Calculated properties

Within DD-RSH-CAM, Mg on Al's site in Al2SbAs (space group P-4m2) (an ordered alloy) is found to have a shortest Mg–As separation, defect charge 0 of 2.56 Å and an off-center distance of the Mg dopant, charge state 0 of 0.18 Å.